- amorphous SiO2 with 4.1 OH per nm², reaction O-H* + AsH3 → O-AsH2* + H2, 1.45 nm² cell: optB88-vdW//r²SCAN+rVV10 (remark: r2SCAN+rVV10 missed its lab check on barriers; one patch of a glass that a learned potential made; the slab has a lower form) barrier height measured from the adsorbed state 2.46 eV, ETS − E(separated reactants) 1.96 eV
- Si(110) with H termination away from the reaction site, reaction GeH4(g) → GeH3* + H* (dissociative adsorption) at two top atoms that surface each other across a trough (bare Si and bare Si), in-plane supercell area 1.25 nm²: HSE06-D3(BJ)//r²SCAN+rVV10 (remark: r2SCAN+rVV10 missed its lab check on barriers; a barrierless path may exist; the saddle may be that of another motion) ΔE‡ (from the adsorbed state) 0.03 eV, saddle-point energy relative to the separated reactants -0.22 eV, backward reaction barrier 2.43 eV, ΔE‡_overall, largest rise from any state to a subsequent one 0.03 eV